| Crystal | Space group | Case | Functional | Remark | Substitution energy E_sub [eV] |
|---|---|---|---|---|---|
| Zr2InC MAX phase | P6_3/mmc | Ge substituting for In, site fraction 1/8 | r²SCAN | - | -0.1 |
| monoclinic Sb2S3 | C2/m | As substituting for S (3-fold site), site fraction 1/18 | PBE+D3(BJ) | - | 1.3 |
| rhombohedral Co3PdSi4 | R3 | Ru substituting for Co, site fraction 1/12 | GGA-PBEsol | - | -0.2 |
| AlBAs2 | R3m | Si substituting for As (next to 1 B), 1 in 14 | GGA-PBE | doubtful: it includes the strain energy of another functional's geometry | 1.3 |
| cubic ordered In0.75Ga0.25P | P-43m | Pb substituting for Ga, site fraction 1/4 | r²SCAN | - | 1.8 |
| Cu3Sn | P63/mmc | In substituting for Sn, 1 in 6 | r²SCAN | - | -0.1 |
| hexagonal ordered W0.25Mo0.75Se0.5Te1.5 | P-6m2 | I substituting for Se, site fraction 1/6 | rev-vdW-DF2 | - | 1.0 |
| PdTa2N3Br3 | Cm | Te substituting for Br (site 3 of 3), 1 in 9 | r²SCAN | doubtful: it includes the strain energy of another functional's geometry | 1.5 |
| trigonal Ta2NbN3 | P3 | Pb substituting for Nb (3-fold site), site fraction 1/6 | PET-OMat-S (machine-learned potential) | - | 5.0 |
| AlB2-type TiB2 | P6/mmm | Sc substituting for Ti, 1 in 8 | GGA-PBE | doubtful: it includes the strain energy of another functional's geometry | 0.7 |
| orthorhombic AgCuAl6 | Pmmm | Ni substituting for Cu, site fraction 1/4 | GGA-PBE | - | -0.6 |
| t-ZrO2 | - | Sb substituting for Zr, site fraction 1/8 | DFT-LDA | doubtful: it includes the strain energy of another functional's geometry | 8.2 |